When a Na$_\text{Al}$ center in ordered In$_{0.75}$Al$_{0.25}$As [No. 215] (ordered phase of the alloy) is calculated with r²SCAN+rVV10 (remark: the spin is unsure), the unpaired electrons (charge 0) is 2, the unpaired electrons (charge -1) is 1, the unpaired electrons (charge -2) is 0.0 and the local moment on the Na atom (charge 0, in its PAW sphere) is 0.02 μB.
We ran r2SCAN meta-GGA on a P$_\text{C}$ center in silicon carbodiimide nitride (Si$_{2}$CN$_{4}$) [No. 41] and found that its unpaired electrons (charge +1) is 0.0, its unpaired electrons (charge 0) is 1 and its unpaired electrons (charge -1) is 0.0.
When an In$_\text{Ge}$ center in cristobalite-like germanium diselenide [No. 122] is calculated with r²SCAN+rVV10, the unpaired electrons (charge 0) is 1 and the unpaired electrons (charge -1) is 0.0.
We ran r²SCAN+rVV10 on a N$_\text{i}$ center in zinc telluride (ZnTe) [No. 216] (remark: the spin is unsure; a lower state may be missing) and found that its unpaired electrons (charge 0) is 1, its unpaired electrons (charge -1) is 0.0, its unpaired electrons (charge -3) is 0.0 and its local moment on the N atom (charge 0, in its PAW sphere) is 0.46 μB.
We ran r2SCAN meta-GGA on a La$_\text{B}$ center in Al$_{7}$BN$_{8}$ [No. 8] (ordered phase of the alloy) and found that its unpaired electrons (charge +1) is 1 and its unpaired electrons (charge 0) is 0.0.
We ran r2SCAN meta-GGA on interstitial Co in 4H-SiC [P63mc] (remark: a lower state may be missing) and found that its unpaired electrons (charge +3) is 0.0, its unpaired electrons (charge +2) is 1, its unpaired electrons (charge +1) is 2, its unpaired electrons (charge 0) is 1, its unpaired electrons (charge -1) is 0.0 and its local moment on the Co atom (charge +2, in its PAW sphere) is 0.92 μB.
When a Ge$_\text{Mo}$ center in 2H-molybdenum disulfide is calculated with r²SCAN+rVV10 (remark: the spin is unsure), the unpaired electrons (charge -1) is 1, the unpaired electrons (charge -2) is 0.0 and the local moment on the Ge atom (charge -1, in its PAW sphere) is 0.01 μB.
When a Rh$_\text{Zr}$ center in zirconia (ZrO$_{2}$) [No. 29] is calculated with r2SCAN meta-GGA (remark: the spin is unsure), the unpaired electrons (charge +3) is 2, the unpaired electrons (charge +2) is 3, the unpaired electrons (charge +1) is 2, the unpaired electrons (charge 0) is 1, the unpaired electrons (charge -1) is 0.0 and the unpaired electrons (charge -2) is 1.
When interstitial Na in alpha-quartz GeO2 [P3121] is calculated with r2SCAN meta-GGA (remark: a lower state may be missing), the unpaired electrons (charge +1) is 0.0 and the unpaired electrons (charge 0) is 1.
When Ag on Ga's site in zinc-blende GaAs [F-43m] is calculated with r2SCAN meta-GGA (remark: the spin is unsure), the unpaired electrons (charge -1) is 1, the unpaired electrons (charge -2) is 0.0 and the local moment on the Ag atom (charge -1, in its PAW sphere) is 0.11 μB.
We ran r2SCAN meta-GGA on a Zn$_\text{Sn}$ center in rutile tin dioxide [No. 136] and found that its unpaired electrons (charge +1) is 1, its unpaired electrons (charge -1) is 1, its unpaired electrons (charge -2) is 0.0 and its local moment on the Zn atom (charge +1, in its PAW sphere) is 0.08 μB.
When a Sc$_\text{B}$ center in h-boron nitride is calculated with r²SCAN+rVV10, the unpaired electrons (charge +1) is 1, the unpaired electrons (charge 0) is 0.0, the unpaired electrons (charge -1) is 1 and the local moment on the Sc atom (charge -1, in its PAW sphere) is 0.21 μB.
We ran r2SCAN meta-GGA on a La$_\text{Y}$ center in YAG (YAG) and found that its unpaired electrons (charge 0) is 0.0, its unpaired electrons (charge -1) is 1 and its local moment on the La atom (charge -1, in its PAW sphere) is 0.12 μB.
We ran r2SCAN meta-GGA on C on Hf's site in HfZrO4 [P21] (an ordered alloy) and found that its unpaired electrons (charge -4) is 0.0, its local moment on the C atom (charge +3, in its PAW sphere) is 0.00 μB and its local moment on the C atom (charge -3, in its PAW sphere) is 0.33 μB.
We ran r2SCAN meta-GGA on a Ge$_\text{Be}$ center in wurtzite beryllium oxide and found that its unpaired electrons (charge +2) is 0.0, its unpaired electrons (charge +1) is 1, its unpaired electrons (charge 0) is 0.0, its unpaired electrons (charge -1) is 1, its unpaired electrons (charge -2) is 0.0 and its unpaired electrons (charge -3) is 1.
We ran r2SCAN meta-GGA on a Ba$_\text{Al}$ center in wurtzite aluminum nitride [No. 186] (remark: the spin is unsure) and found that its unpaired electrons (charge +2) is 1, its unpaired electrons (charge 0) is 1, its unpaired electrons (charge -1) is 0.0 and its local moment on the Ba atom (charge +2, in its PAW sphere) is 0.07 μB.